Compound; Space group; System; Method; Calculated widest gap near the Fermi level [eV]; Calculated gap between filled and empty levels [eV]; lab value
GaCu₂ScO₄; P-3m1; -; PBEsol; 1.051; 1.051; -
Cd3Zn3S5Te; P3m1; neutral S vacancy (site 1 of 5), 36-atom cell; HSE03; 0.915; 0.915; -
SiGe; Imm2; -; PBE; 0.348; 0.348; Si0.5Ge0.5 (alloy, amorphous): optical gap = 1.45 eV (film, hydrogenated a-Si,Ge:H, about 50 at.% Ge, glow discharge, Tauc plot)
BiSb₃S₃Te₃; Cm; Ge_Sb center (site 3 of 3), 1 in 9; r2SCAN+rVV10; 0.713; 0.000; -